Calculated properties

* Ba3SrTe4 [Pm-3m, No. 221], under uniaxial strain of -2% in the [110] direction: HSE06@PBE calculated smallest direct gap 2.089 eV
* MoNbSe2Te2, atomically thin sheet, -3% in-plane biaxial strain: DFT-LDA N(E) within ~0.2 eV of E_F 0.387 states/eV per atom